Simulation summary

Ba2Ca3Au2 (space group C2/m) | r2SCAN | elastic constant C46 0.3 GPa
monoclinic AgBiSe3Sr (space group P21/m) | r2SCAN+rVV10 | elastic constant C11 54.8 GPa | elastic constant C12 31.6 GPa | elastic constant C13 33.6 GPa | elastic constant C22 93.6 GPa | elastic constant C23 30.6 GPa | elastic constant C33 84.3 GPa